- monoclinic Ge$_2$TeSe (Pm), $\mathrm{O_{i}}$: the study of a defect (r²SCAN+rVV10, against HSE06's band edges) defect formation energy (DFE) with E$_F$ at the center of the band gap, under defect-favoring growth conditions 0.98 eV, formation energy of the interstitial with the Fermi level at midgap, referenced to the pure element -1.84 eV
- Rb16Hg7PdF32 (P4/mmm), (201) surface: DFT-r2SCAN surface energy γ 0.30 J/m^2
- tetragonal AgCuCdGeSe$_4$ (I$\bar{4}$): DFT-HSE06 bulk modulus calculated with the HSE06 hybrid functional 55 GPa, shear modulus (HSE06) 20 GPa, Young's modulus calculated with HSE06 54 GPa
- triclinic TiNbSbO$_6$ (P1): DFT-r2SCAN theoretical E$_g$ 2.47 eV
- tetragonal ScTiN$_2$ (P4/mmm): DFT-r2SCAN elastic shear modulus 193 GPa, Young's modulus 461 GPa
- hexagonal CeCuGe (P6$_3$/mmc), (20$\bar{2}$3) face: DFT-r2SCAN surface energy γ 1.25 J/m^2
- trigonal V$_3$SeCl$_7$ (P3m1): DFT-r2SCAN volume per atom 23.4 Å^3/atom
- tetragonal AgCuAl$_2$Se$_4$ (I$\bar{4}$2m): DFT-r2SCAN ρ 4.89 g/cc, signed distance to the hull of all other phases (positive above) 34 meV atom⁻¹, cohesive energy (E$_{coh}$) 3.72 eV/atom
- NaMgAs (P4/nmm), elements: metals: DFT-r2SCAN lowest energy change on exchanging the positions of two dissimilar atoms 1.54 eV
- tetragonal HfCuGeAs (P4/nmm), (102) face: DFT-r2SCAN work function 4.17 eV
- TbPd5Ge (P4/mmm): DFT-PBEsol bulk modulus B 157 GPa
- ScPuO4 (R-3m): DFT-r2SCAN ΔH$_f$ -3.38 eV/atom